Simulation summary

crystal  space group  system  method  remark  result  observed
C54 TiSi₂  -  (100)-oriented surface, 6.0 Å thick film  DFT (PBE)  -  work function φ 4.0 eV  TiSi2 (Fddd): work function 3.95 eV
InSb  -  (100)-oriented slab, ca. 14 Å thick, outermost antimony exchanged for arsenic  DFT (PBEsol)  -  mean distance to the closest neighbouring atom 2.855 Å; thickness between the outermost atoms 10.72 Å; first-neighbor distance from a substitutional site to the film's host atoms 2.752 Å  -
Ga₂AlN₃  P3m1, no. 156  (112̄0)-oriented surface, 7.9 Å thick film  SevenNet-l3i5+D3(BJ) (machine-learned potential)  -  specific surface energy 2.3 J/m²  -
ordered MoS₁.₅Se₀.₅  Pm, no. 6  2D slab, 2-layer stack  PBE+D3(BJ)  doubtful  IP 5.3 eV  -
ordered Ge₀.₅Si₀.₅O₂  Cmmm, no. 65  (100)-oriented surface, 12.3 Å thick film  PBEsol+D3(BJ)  doubtful: it includes the strain energy of another functional's geometry  specific surface energy 1.8 J/m²  -
Nb₂CN  R3̄m, no. 166  -  r2SCAN+SOC  -  average DOS within approximately ±0.4 eV of the Fermi level 0.299 states/eV per atom  -
rhombohedral KNbO₃  R3m, no. 160  calcium atom occupying a potassium lattice site (CaK), site fraction 1/7  DFT (PBEsol)  doubtful  substitution energy E_sub -2.0 eV  -
ordered Ta₀.₂₅Nb₀.₇₅O₂  Cmmm, no. 65  (010)-oriented surface, 7.0 Å thick film  DFT-LDA  -  average DOS within approximately ±0.2 eV of the Fermi level 0.550 states/eV per atom  -
RuAl  P4/mmm  neutral Ru-on-Al antisite, under -2.4% of biaxial strain in the (001) plane, 32-atom cell, Al-rich  PET-OMAD-S (machine-learned potential)  -  energy of formation 3.0 eV  -
rocksalt NaCl  Fm3̄m, no. 225  (001)-oriented surface, 14.0 Å thick film  DFT (PBE)  -  calculated energy band gap 5.1 eV  bulk NaCl (Fm-3m): band gap 9.1 eV
LuNiZnIn  F4̄3m, no. 216  (110)-oriented surface, 6.9 Å thick film  PET-OMat-S (machine-learned potential)  -  specific surface energy 0.9 J/m²  -
HfReS2Se2  P-6m2  Br substituting for Se, under +2.4% of biaxial strain in the (0001) plane (on the ordered crystal's own axes), 1 in 8  rev-vdW-DF2  -  substitution energy E_sub -0.6 eV  -
In₂AlAs₂Sb  Imm2, no. 44  (010)-oriented surface, 8.6 Å thick film  HSE06@PBE  doubtful: the k-points may have missed a band edge, or a crossing of bands  calculated energy band gap 1.3 eV  -
GeSi₂O₆  C2, no. 5  neutral germanium vacancy defect (VGe), supercell size: 36 atoms, reference: pure elements  DFT (PBE)  doubtful: it includes the strain energy of another functional's geometry  energy of formation 12.2 eV  -
SnWO₅  Pmc2₁, no. 26  -  r2SCAN meta-GGA  doubtful  D_calc 6.891 g/cm³; mean distance to the closest neighbouring atom 1.909 Å; avg. distance from Sn to its 4 NNs 2.022 Å  -
HfTi₂N₃  I4/mmm, no. 139  -  DFT (PBEsol)  -  average DOS within approximately ±0.4 eV of the Fermi level 0.373 states/eV per atom  -
MgPd₂PtN₃F₃  Pm, no. 6  -  DFT (PBE)  -  E_f -0.5 eV atom⁻¹  -
lautite (CuAsS)  -  (010)-oriented surface, 5.6 Å thick film  DFT (PBEsol)  -  mean distance to the closest neighbouring atom 2.192 Å; distance between the top and bottom atomic planes of the slab 4.059 Å; minimum interatomic distance 2.139 Å  -
Ga2SeS  -  sheet  HSE06 hybrid DFT  doubtful  IP 6.7 eV  -
SrB₆  Pm3̄m, no. 221  (311)-oriented surface, 5.0 Å thick film  r2SCAN meta-GGA  -  IP 3.5 eV  -
FeNbO₄  Cmmm, no. 65  -  MACE-MPA-0 (machine-learned potential)  not the ground state  polycrystalline shear modulus in the Voigt-Reuss-Hill approximation 85.91 GPa; Young's modulus E in the Hill approximation 225.0 GPa  -
B11 TiCu  -  (100)-oriented surface, 7.7 Å thick film  WC  doubtful: it includes the strain energy of another functional's geometry  specific surface energy 2.3 J/m²  -
ordered Sn₀.₅Ge₀.₄Si₀.₁  Cm, no. 8  antimony atom occupying a tin lattice site (SbSn) (site 3 of 5), site fraction 1/15  DFT (PBEsol)  -  substitution energy E_sub 0.3 eV  -
Pb₇S₆Se  C2/m, no. 12  (110)-oriented surface, 8.3 Å thick film  DFT (PBEsol)  doubtful: it includes the strain energy of another functional's geometry  specific surface energy 0.4 J/m²  -
Sn₃SSe₃Te₂  -  arsenic atom occupying a selenium lattice site (AsSe) (site 3 of 3) in a sheet, 16.7% As doping  rSCAN  doubtful: the k-mesh, or the interpolation on it, may be too coarse  work function φ 5.8 eV  -
NiCuZn₂  Pmmm, no. 47  -  PET-OMat-S (machine-learned potential)  -  E_f -0.2 eV atom⁻¹  -
Li₃PO₄  P4̄3n, no. 218  lead atom occupying a lithium lattice site (PbLi), site fraction 1/12  DFT (PBEsol)  -  net spin magnetization integrated over the cell 0.999 Bohr magnetons; maximum spin magnetic moment on a single atom 0.348 Bohr magnetons  -
SnCuO₂  P4mm, no. 99  aluminum atom occupying a copper lattice site (AlCu), site fraction 1/8  PBE+D3(BJ)  -  average DOS within approximately ±0.4 eV of the Fermi level 0.265 states/eV per atom  -
Bi2S2ICl  Pmn21  -  SevenNet-0+D3(BJ) (machine-learned potential)  -  volume per atom 27 Å³/atom  -
phenacite-type Ge₃N₄  -  (0001)-oriented surface, 7.7 Å thick film  DFT (PBEsol)  -  IP 6.0 eV  -
cubic double perovskite Ba₂YNbO₆  -  -  DFT (PBEsol)  -  E_f -3.2 eV atom⁻¹  -
ordered In₀.₈Al₀.₂P  I4̄, no. 82  -  PET-OMAD-S (machine-learned potential)  -  polycrystalline shear modulus in the Voigt-Reuss-Hill approximation 31.84 GPa; Young's modulus E in the Hill approximation 82.64 GPa; elastic tensor component C11 103.4 GPa; elastic tensor component C12 46.52 GPa; elastic tensor component C13 54.34 GPa; elastic tensor component C33 95.60 GPa  -